| crystal | system | theory | remark | E(solute at its as-cleaved free-surface site) − E(solute on a substitutional site in bulk Mo) [eV] |
|---|---|---|---|---|
| Cl impurity at the Sigma 3 (111) symmetric tilt boundary about [1-10] in bcc Mo | one impurity atom per 0.69 nm² | DFT (r2SCAN) | not checked against measurements | -5.90 |